Simulation summary

With r²SCAN+D3(BJ), we obtain for C4H8N10O8 (P-1) (remark: doubtful) an electron effective mass of 4.38 m_e.